formula & case & method & remark & result \\
\hline
atomic P adsorbed on Si-terminated hexagonal MoSi2(10-11) & - & rev-vdW-DF2 & - & sum of net atomic Bader charges over the adsorbate -0.86 e; work function shift on adsorption at 1 adsorbate per 1.07 nm² -0.01 eV; upper end of the adsorbate's harmonic vibrational spectrum 295 1/cm \\
Hf0.5Zr0.5O2 (polar orthorhombic Pca2₁) doped with Mg on 3.12% of the cation sublattice and charge-balanced by vacancies on 1.56% of O sites & (111) epitaxial film, -3% biaxial strain, alloy modeled by one Zr16Hf15MgO63 SQS & PBEsol & not checked against measurements & computed E_g (counting any defect levels) 3.72 eV \\